Q: What does GGA-PBEsol give for Sn₂Si₆Ge₃C₅ [Imm2, No. 44] (remark: doubtful: it includes the strain energy of another functional's geometry)?
A: The energy relative to the composition-weighted average of SnSi₃Ge₄ and SnSi₃C₄ in their Amm2 forms is 405.6 meV atom⁻¹.